Computed values

Cd3MgSn2O8 (Pm); DFT-PBEsol; shortest distance from Cd to its first shell of neighbours: 2.221 Å; longest distance from Cd to its first shell of neighbours: 2.516 Å